Simulation summary

* monoclinic In3 S6 Sc1 (P2₁/m), (0 1 0) surface, 5.7 Å thick film: HISS calculated Eg (direct) 2.460 eV
* orthorhombic F6 Pb1 Zr1 (Cmme), (1 1 0) surface, 12.5 Å thick film: DFT (PBEsol) calculated Eg (direct) 5.235 eV
* ScInSe2 (R-3m), (11-20) surface, 5.8 Å film: MS2 calculated Eg (direct) 0.905 eV
* trigonal Ba1 I1 O6 Rh1 (P312), (112̄0) surface, 5.2 Å thick film: hybrid DFT (HSE06) calculated Eg (direct) 2.514 eV
* Ba2CaB2S6 (C2/m): hybrid DFT (HSE06) calculated Eg (direct) 3.185 eV
* rhombohedral ordered Ga₀.₄Al₀.₆P (R3m): TPSS calculated Eg (direct) 2.159 eV
* orthorhombic Al5 As1 P2 Sb2 (Imm2): HISS+SOC calculated Eg (direct) 1.556 eV, harmonic mean of the directional hole effective masses 0.330 m0
* monoclinic La4 N2 S1 Se2 (C2/m), (0 1 0) surface, 8.0 Å thick film: hybrid DFT (HSE06) calculated Eg (direct) 1.605 eV
* monoclinic Al1 In1 P1 Sb1 (Cc), (0 1 0) surface, 17.0 Å thick film: SCAN calculated Eg (direct) 1.403 eV
* orthorhombic I5 In1 Tl4 (Immm), (0 1 0) surface, 10.3 Å thick film: DFT (r2SCAN) calculated Eg (direct) 2.463 eV
* hexagonal As1 Fr1 Zn1 (P6̄m2), (112̄0) surface, 10.6 Å thick film: MS0 calculated Eg (direct) 1.156 eV
* monoclinic Al3 As3 In1 Sb1 (Cm): HISS calculated Eg (direct) 1.862 eV, harmonic mean of the directional hole effective masses 0.228 m0
* Ag2TeO3 (P21/c), (001) surface, 7.2 Å film: HSE12s calculated Eg (direct) 3.674 eV
* monoclinic Ag1 In1 Mg2 S4 (Cm), (0 1 0) surface, 4.1 Å thick film: DFT (r2SCAN) calculated Eg (direct) 2.573 eV
* monoclinic Ag3 Ba1 Sb2 (C2/m), (1 1 0) surface, 4.4 Å thick film: hybrid DFT (HSE06) calculated Eg (direct) 0.322 eV
* BeZnTe2 (Pna21): hybrid DFT (HSE06) calculated Eg (direct) 2.743 eV, harmonic mean of the directional hole effective masses 0.332 m0
* tetragonal Ag1 As1 In2 Se2 (I4̄m2), (1 0 0) surface, 10.7 Å thick film: HISS+SOC calculated Eg (direct) 0.433 eV
* LuO2 (C2/m), (010) surface, 3.6 Å film: hybrid DFT (HSE06) calculated Eg (direct) 4.074 eV
* monoclinic As4 Ga1 In4 P1 (Cm), (0 1 0) surface, 8.4 Å thick film: DFT (LDA) calculated Eg (direct) 0.891 eV
* tetragonal Bi1 Ga1 Pt2 Zr2 (I4̄2d): DFT (PBEsol) calculated Eg (direct) 0.970 eV
* rhombohedral Br1 F2 Rb1 (R3̄m): optB88-vdW calculated Eg (direct) 3.050 eV
* Br1 La1 O1, (101) surface slab, t ≈ 14 Å, outermost La atoms replaced with Y: hybrid DFT (HSE06) calculated Eg (direct) 4.506 eV
* ordered Hg₀.₅Zn₀.₅Se, (100) surface slab, ~11 Å slab cut parallel to the {10-10} planes of the hexagonal parent structure: PBEsol+D3(BJ) calculated Eg (direct) 1.088 eV
* monoclinic Si (C2/m), (0 1 0) surface, slab thickness 7.7 Å, H-passivated: DFT (r2SCAN) calculated Eg (direct) 2.511 eV; vs experiment: bulk Si (Fd-3m): smallest direct gap = 3.4 eV (298 K, at Γ)